Simulation summary

We ran DFT (r2SCAN) on the neutral nickel vacancy (VNi) in MoPtNi4 (space group F-43m, #216) (24 atoms per supercell) and found that its density of states within about 0.4 eV of the Fermi level is 0.958 states/eV per atom.

When the neutral sulfur vacancy (VS) (next to 2 Sn and 1 Ti) in a sheet of TiSn2TaS8 (36 atoms per supercell) is calculated with TASK, the density of states within about 0.4 eV of the Fermi level is 0.116 states/eV per atom.

When TaNbS4 (space group I41md) is calculated with DFT (PBEsol), the density of states within about 0.4 eV of the Fermi level is 0.512 states/eV per atom and the highest zone-centre vibration of the computed cell is 445.3 cm⁻¹.

When yttrium on the hafnium site (YHf) (site 2 of 2) in Hf2Pt3Ni3 (space group P63/mmc, #194) (1 in every 12 substituted) is calculated with AM05, the density of states within about 0.4 eV of the Fermi level is 0.396 states/eV per atom.

We ran DFT (r2SCAN) on rhombohedral Sb (space group R-3m) (remark: doubtful) and found that its density of states within about 0.4 eV of the Fermi level is 0.170 states/eV per atom.

When nickel carbide (Ni3C) (space group R-3c, #167) is calculated with N12, the density of states within about 0.4 eV of the Fermi level is 0.577 states/eV per atom.

We ran EV93 on Cd substituting for Al (site 4 of 5) in Ca2AgAl7 (space group C222) (1 in 21) and found that its density of states within about 0.4 eV of the Fermi level is 0.279 states/eV per atom.

When Sc3SnO (space group Pm-3m, #221) is calculated with SOGGA, the density of states within about 0.4 eV of the Fermi level is 0.958 states/eV per atom.

We ran rMS-RPBEl on neutral interstitial silicon (Si_{i}) in Co3Al3Si (space group R-3m, #166) (28 atoms per supercell) and found that its density of states within about 0.4 eV of the Fermi level is 0.407 states/eV per atom, its spin polarisation near the Fermi level is 7.66 % and its largest spin moment on one atom is 0.587 μB.

We ran r2SCAN+SOC on La2Pd4Ge3As (space group P4mm, #99) and found that its density of states within about 0.4 eV of the Fermi level is 0.482 states/eV per atom.

When MgRu2Ge2 (space group P4/mbm) is calculated with DFT (PBEsol), the density of states within about 0.4 eV of the Fermi level is 0.378 states/eV per atom.

We ran HISS on Ta2Rh2GaAl (space group Amm2, #38) and found that its density of states within about 0.4 eV of the Fermi level is 0.357 states/eV per atom.

We ran WC on TiNiGe (space group P4/nmm, #129) and found that its density of states within about 0.4 eV of the Fermi level is 0.587 states/eV per atom.

When a neutral Mo-on-Hf antisite in Hf2Zr3MoN6 (space group P31m) (36-atom cell) is calculated with LAK, the density of states within about 0.4 eV of the Fermi level is 0.358 states/eV per atom.

We ran SCAN on NbRu2Al (space group Fm-3m, #225) and found that its density of states within about 0.4 eV of the Fermi level is 0.063 states/eV per atom.

When zirconium on the lanthanum site (ZrLa) in Th3P4-type La3Se4 (1 in every 12 substituted) is calculated with DFT-LDA, the density of states within about 0.4 eV of the Fermi level is 0.486 states/eV per atom.

We ran DFT (r2SCAN) on zinc on the silicon site (ZnSi) in HfCu2Si2 (space group I4/mmm, #139) (1 in every 10 substituted) and found that its density of states within about 0.4 eV of the Fermi level is 0.198 states/eV per atom.

We ran optB88-vdW on neutral aluminum on the niobium site (AlNb) (site 3 of 3) in Nb3CrAl2C2 (space group P3m1, #156) (32 atoms per supercell) and found that its density of states within about 0.4 eV of the Fermi level is 0.491 states/eV per atom.

When In3Al6BC2 (space group C2/m, #12) is calculated with hybrid DFT (HSE06), the density of states within about 0.4 eV of the Fermi level is 0.195 states/eV per atom.

When sulfur on the selenium site (SSe) (next to 3 Ba and 3 La) in BaLa2Se3 (space group P-3m1, #164) (1 in every 12 substituted) is calculated with DFT (PBEsol), the density of states within about 0.4 eV of the Fermi level is 0.465 states/eV per atom.

We ran DFT-LDA on MoRuGe4 (space group P21/m, #11) and found that its density of states within about 0.4 eV of the Fermi level is 0.432 states/eV per atom.

We ran DFT (r2SCAN) on Au3SnBi2 (space group Fmmm, #69) and found that its density of states within about 0.4 eV of the Fermi level is 0.430 states/eV per atom, its shear modulus (Hill average) is 16.16 GPa, its Young's modulus (Hill average) is 45.31 GPa, its Poisson's ratio (Hill average) is 0.402, its longitudinal speed of sound in a polycrystal is 2.797 km/s and its transverse speed of sound in a polycrystal is 1.133 km/s.

When RuRh2Ga3 (space group P-3m1, #164) is calculated with DFT (r2SCAN), the density of states within about 0.4 eV of the Fermi level is 0.236 states/eV per atom.

When nickel on the rhodium site (NiRh) in A15 Nb3Rh (1 in every 8 substituted) is calculated with hybrid DFT (HSE06), the density of states within about 0.4 eV of the Fermi level is 0.598 states/eV per atom.